Calculated properties

Within PBE+D3(BJ), the (010) face of monoclinic InGa3P4 in Cm (5.9 Å thick) is found to have an electron affinity of 4.86 eV.

Within LDA, a 2D slab of monoclinic SnGeSb4Se8 in C2/m (layer count 1) is found to have an electron affinity of 5.23 eV.

The (100) surface of GeSi5 in Imm2 (7.8 Å film, hydrogen-capped) was studied in GGA-PBEsol, where its electron affinity equals 3.59 eV.

The (110) face of B3 MgTe (6.9 Å thick) was studied in GGA-PBE, where its electron affinity equals 3.35 eV.

A 2D slab of orthorhombic AgBiOCl2 in Cmcm (2-layer slab) was studied in HSE06@PBE (remark: doubtful: the cells may differ in a second way, such as a distortion that only some of them made, so their differences needn't come from the stated change), where its electron affinity equals 3.61 eV.

The (010) face of orthorhombic NaLiO8Cl2 in Amm2 (10.2 Å thick) was studied in GGA-PBE, where its electron affinity equals 2.32 eV.

Within GGA-PBEsol, the (11-20) face of rhombohedral ScAlO3 in R3c (10.2 Å thick) is found to have an electron affinity of 2.87 eV.

The (11-20) face of trigonal AlGaN2 in P3m1 (4.7 Å thick) was studied in GGA-PBE, where its electron affinity equals 3.79 eV.

Within GGA-PBEsol, a 2D slab of Si4H (chlorine replacing the outermost hydrogen) is found to have an electron affinity of 4.68 eV.

Within GGA-PBEsol, the (111) face of cubic EuF2 in Fm-3m (6.6 Å thick) is found to have an electron affinity of 1.81 eV.

Within GGA-PBE, the (100) face of orthorhombic Si2CGe in Pmn21 (10.0 Å thick) is found to have an electron affinity of 4.46 eV.

A sheet of MnBi2S2Te2 in R3m (1 layer) was studied in LDA (remark: doubtful), where its electron affinity equals 4.55 eV.